{"formula": "Mo(PhEt) adsorbed on Mo(110)", "case": "PhEt: ethylbenzene", "xc": "r2SCAN+rVV10//rev-vdW-DF2", "remark": "the same calculation in rev-vdW-DF2 missed its lab check", "formation energy referenced to solid Mo and gas-phase CH4 and H2 [eV]": 6.78}
{"formula": "CH3NC surface species on ScSi(010) with Sc and Si in the topmost layer (axis lengths c < a < b)", "xc": "optB88-vdW//rev-vdW-DF2", "remark": "the same calculation in rev-vdW-DF2 missed its lab check", "formation energy taking CH4(g), NH3(g) and H2(g) as reference states [eV]": 2.03}
{"formula": "Ni/Si-terminated NiSi(111) with adsorbed CHCCCHCHC", "xc": "optB88-vdW//rev-vdW-DF2", "remark": "the same calculation in rev-vdW-DF2 missed its lab check", "formation energy referenced to gas-phase CH4 and H2 [eV]": 7.86}
{"formula": "Al/Co-terminated CoAl(110) with adsorbed CoH(PF3)2", "xc": "rev-vdW-DF2", "remark": "this method missed its lab check; some starts fell apart, so it may be short-lived", "formation energy ΔEf with respect to solid cobalt and gaseous HF, PH3 and H2 [eV]": -5.14}